Within r2SCAN+U, AgMn2SnCl8 [P2/m] is found to have a minimum manganese–chlorine bond distance d_min of 2.49 Å, a minimum tin–chlorine bond distance d_min of 2.61 Å and a minimum silver–chlorine bond distance d_min of 2.71 Å. Ti2TaSb [P4/mmm] was studied in r2SCAN (remark: metallic, and in good metals electrons carry most of the heat), where its Wiedemann–Franz electronic thermal conductivity at 300 K equals 30 W/m-K, its Pugh ratio (K/G) equals 1.81, its longitudinal sound velocity vL equals 5.22 km s⁻¹, its transverse wave speed cT equals 2.94 km s⁻¹, its mean sound speed equals 3.27 km s⁻¹, its Debye temperature TD equals 372 K and its κ_min equals 0.90 W/m-K. Within r2SCAN+rVV10, RbBi2Br7 [P-1] is found to have a minimum bismuth–bromine bond distance d_min of 2.66 Å and a minimum rubidium–bromine bond distance d_min of 3.65 Å. Within r2SCAN+U, Cs2U(PO4)2 [P-3m1] is found to have a spontaneous magnetization of 0.088 T. Within r2SCAN, FeIr3 [P4/mmm] is found to have a N_3d(EF) of Fe in states/(eV·Fe atom) of 0.55 and a N_5d(EF) of Ir in states/(eV·Ir atom) of 0.71. Within r2SCAN+U, RbCoF3 [Cmcm] is found to have a c-axis hole effective mass of 40 mₑ. CaSn4 [Imma] was studied in r2SCAN, where its N_3d(EF) of Ca in states/(eV·Ca atom) equals 0.28, its N_5s(EF) of Sn in states/(eV·Sn atom) equals 0.071 and its N_5p(EF) of Sn in states/(eV·Sn atom) equals 0.37. Within r2SCAN, Pd5HgSe [P4/mmm] is found to have a mean net atomic charge of Pd from Bader analysis of 0.00 e, a mean net atomic charge of Hg from Bader analysis of 0.13 e and a mean net atomic charge of Se from Bader analysis of -0.11 e. ZnMnF5 [C2/c] was studied in HSE06, where its calculated band gap Eg equals 3.86 eV. TmPtIn [P-62m] was studied in r2SCAN, where its unscreened Drude ħω_p equals 4.07 eV, its lowest principal unscreened plasma frequency equals 3.28 eV, its opaque-surface solar absorptance α_sol equals 45 %, its visible light transmittance of a 10 nm film equals 26 % and its mean ε2 over 800–2500 nm (interband only, no Drude term) equals 23. Within r2SCAN, LiCeCuP2 [P3m1] is found to have an unsigned quadrupole coupling constant (QCC) of Cu of 0.402 MHz and a position of the highest-frequency peak in the copper NQR spectrum of 0.201 MHz. Within r2SCAN, Ca2MnCu3Ge4 [P-4m2] is found to have a density of states at the Fermi level of 0.33 per eV per atom.